Calculated properties

epsilon-iron, Pt_Fe, 1 in 36 by r²SCAN -> substitutional energy -18.1 eV